Calculated properties

## Ho3Zr2Al4 (space group P63/mcm)
r2SCAN results
width of the hyperbolic energy window: 0.00 eV
C* value in CIELAB colour space: 8
lightness in CIE L*a*b* colour space: 77
CIELAB red–green component: 3
CIE b*: 7
minimum ħω_p over polarizations: 1.62 eV

## Li4Ag2Te3 (space group P-3m1)
Meep, on r2SCAN+D4 with the gap of HSE06 results
extinction ratio of the wire grid at 248 nm: 42.3 dB
WGP transmission T (λ = 248 nm): 36 %

## TiO2-II, (021) facet
r2SCAN results
specific surface energy: 1.12 J/m²
experimental value: TiO2 (rutile, P42/mnm): mean surface energy = 2.2 J/m² (calorimetry)

## Cu4MgNb2Te8 (space group P-4m2)
AMSET without the carriers' screening of phonons (r2SCAN's bands fitted to HSE06's, with spin-orbit coupling) results
hole mobility at 600 K (AMSET): 20 cm²/Vs
peak thermoelectric power factor (PF) for holes calculated with AMSET at 600 K: 13.2 μW/(cm K²)
AMSET-predicted Seebeck coefficient α at n_h = 10¹⁹ cm⁻³ and T = 600 K: 429 μV/K
ZT_max (p-type, T = 600 K, κ_ph assumed): 0.59
hole drift mobility along the second-best axis at T = 600 K from AMSET: 24 cm²/Vs
intrinsic hole–polar-phonon scattering rate at 600 K: 75.0 per ps